Computed values

## Al3Ti5N8 in C2/m, no. 12
r2SCAN results
electronic DOS in a window of about ±0.4 eV centered on the Fermi energy: 0.310 states/eV per atom